| compound | space group | system | functional | result |
|---|---|---|---|---|
| Cu3Pt3Co | No. 44 | - | EAM (force field) | lowest zone-center optical phonon frequency (negative if imaginary) 39.85 cm^-1 |
| Nb3TaCP3 | No. 160 | - | MACE-MPA-0 (machine-learned potential) | lowest zone-center optical phonon frequency (negative if imaginary) 46.64 cm^-1 |
| CTi2O6 | No. 21 | - | DFT (PBE) | lowest zone-center optical phonon frequency (negative if imaginary) -71.22 cm^-1; average ε∞ 3.764 |
| MgB2Cl8 | No. 164 | - | PET-OMat-S+D3(BJ) (machine-learned potential) | lowest zone-center optical phonon frequency (negative if imaginary) -67.76 cm^-1 |
| NiCo4Si10 | No. 71 | - | GFN1-xTB (tight binding) | lowest zone-center optical phonon frequency (negative if imaginary) 47.04 cm^-1 |
| NiCo2RuSi8 | No. 8 | - | MACE-MPA-0 (machine-learned potential) | lowest zone-center optical phonon frequency (negative if imaginary) 84.92 cm^-1 |
| AlGaInAs3 | No. 156 | ε_[11-20] = -0.75%, uniaxial | SevenNet-0 (machine-learned potential) | lowest zone-center optical phonon frequency (negative if imaginary) 42.26 cm^-1 |
| TiMgO3 | No. 99 | - | MACE-MPA-0 (machine-learned potential) | lowest zone-center optical phonon frequency (negative if imaginary) 114.0 cm^-1 |
| RbSbF6 | R-3 | on the lattice of CsSbF6 | SevenNet-l3i5 (machine-learned potential) | lowest zone-center optical phonon frequency (negative if imaginary) 30.40 cm^-1 |
| Ta3WSi8 | Immm | - | MACE-MPA-0 (machine-learned potential) | lowest zone-center optical phonon frequency (negative if imaginary) 107.8 cm^-1 |
| defect chalcopyrite In2ZnTe4 | - | under an applied pressure of 6 GPa | DFT-LDA | lowest zone-center optical phonon frequency (negative if imaginary) 42.20 cm^-1 |
| ordered Cd0.5Zn0.5O | No. 156 | -2.25% biaxial strain in (0001), no Poisson relaxation | PET-OMAD-S (machine-learned potential) | lowest zone-center optical phonon frequency (negative if imaginary) 53.78 cm^-1 |